amorphous In-Ga-O with In:Ga = 1:1, O atom (neighbours Ga at 1.94 Å (which has 5 O), Ga at 2.09 Å (6 O), In at 2.22 Å (5 O), In at 2.24 Å (6 O)), undefected host, quenched structure no. 5 | r2SCAN (remark: not checked against measurements; a learned potential made the glass) | initial-state O 1s core-level shift (CLS) from the mean O binding energy in the defect-free film 0.37 eV
wurtzite GaN [P63mc], La on Ga's site, charge +1, 1 unpaired electron, no free-carrier scattering, 1e20 defects/cm³ | PBEsol (partly with r2SCAN force constants) + T-matrix and Boltzmann transport (remark: the same calculation in r2SCAN missed its lab check on dopants that give free carriers; leaves out scattering by the defect's spin or reorientation; rough, as its electronic state depends on the k-points; sensitive to a small gap between the defect's levels) | avg. phonon-defect scattering rate (ΔM only, f = 1 THz) 0.052 ns⁻¹ | avg. phonon-defect scattering rate (ΔM only, f = 1.5 THz) 0.31 ns⁻¹ | avg. phonon-defect scattering rate (ΔM only, f = 2 THz) 1.2 ns⁻¹ | avg. phonon-defect scattering rate (ΔM only, f = 3 THz) 16 ns⁻¹ | avg. phonon-defect scattering rate (ΔM only, f = 4 THz) 65 ns⁻¹ | avg. phonon-defect scattering rate (ΔM only, f = 6 THz) 24 ns⁻¹